DFT results

crystal & system & method & remark & result \\
\hline
a free-standing (112) film of 6 cation layers cut from tetragonal (P42/nmc) ZrO2 & indexed on a 3.6 × 3.6 × 5.2 Å cell, bare, held to its symmetry & HSE06 on r²SCAN+rVV10 geometries & not checked against measurements; keeps its phase only while its symmetry is held; the k-mesh can miss a band edge & bulk-referenced electron affinity (average of the two surfaces) 1.24 eV \\
free-standing Hf$_{0.5}$Zr$_{0.5}$O$_{2}$ slab (parent phase: monoclinic P21/c, orientation: (110), cation layers: 3) & Hf and Zr in alternate planes, bare & HSE06 on r²SCAN+rVV10 geometries & not checked against measurements; it may have no barrier to the lower form; only metastable; the k-mesh can miss a band edge & bulk-based electron affinity of the surface with the higher vacuum level 1.23 eV; electron affinity measured from the bulk E$_{C}$ to the lower of the two surface vacuum levels 1.17 eV \\